formula & symmetry & case & theory & remark & result \\
\hline
tetragonal SnTe$_3$ & P4/mmm & (1 1 0) face, 12.6 Å film & HSE06 & doubtful: it includes the strain energy of another functional's geometry & surface formation energy 0.1 J/m2 \\
monoclinic Sc$_4$SeS$_3$Te$_2$ & Cm & - & TM & doubtful: it includes the strain energy of another functional's geometry & mixing enthalpy with respect to R3m Sc$_2$Se$_2$Te and R3m Sc$_2$S$_2$Te 5.831 meV atom⁻¹ \\
ZnPbF6 & R-3 & Au substituting for Zn, 1 in 4 & DD-PBE0 & - & calculated energy separation between the highest filled and lowest empty states 3.640 eV; total spin moment m$_s$ of the cell 1 Bohr magnetons; largest atomic spin magnetic moment 0.781 Bohr magnetons \\
monoclinic Ta$_3$Nb$_3$Ga$_2$N$_2$ & Cm & - & r2SCAN+SOC & - & calculated VBM–CBM gap 0.0 eV \\
LaRhGe2 & Cmcm & (001) surface, 4.3 Å film & r2SCAN+D3(BJ)-ATM & - & electronic DOS in a window of about ±0.2 eV centered on the Fermi energy 0.788 states/eV per atom \\
tetragonal Ta$_5$Mn$_4$Fe & P4/mmm & (1 1 0) face, 8.6 Å film & HSE06 & - & work function φ 4.7 eV \\
tetragonal CaLaBi$_6$ & P4/mmm & substitutional In impurity at the Bi site (InBi) (next to 8 Bi and 4 Ca), 1 in 24 & r2SCAN+SOC & doubtful & substitution energy -0.2 eV \\
Ba2TiSnO6 & Fm-3m & S substituting for O, 1 in 24 & HSE06 & - & calculated widest band gap in the vicinity of the Fermi level 3.650 eV; calculated energy separation between the highest filled and lowest empty states 3.650 eV \\
NaLi2AsO4 & Pmn21 & (010) surface, 10.4 Å film & HSE06 & - & calculated VBM–CBM gap 5.9 eV \\
D019 WIr3 & P63/mmc & (10-11) surface, 12.9 Å film & HSE06 & - & electronic DOS in a window of about ±0.2 eV centered on the Fermi energy 0.554 states/eV per atom \\
triclinic Al$_3$Ga$_2$NP$_4$ & P1 & - & GFN1-xTB (tight binding) & - & longitudinal acoustic velocity (polycrystalline average) 6.436 km/s; S-wave velocity of the polycrystalline material 3.618 km/s; Debye temperature (elastic) 444.2 K \\
trigonal ZrTaC$_2$ & P3m1 & neutral vacant Zr site (VZr) (site 2 of 3), 36-atom cell & r2SCAN & - & average outward relaxation of the first-neighbor shell around the defect 0.104 Å; maximum host-atom displacement Δr$_{max}$ 0.118 Å \\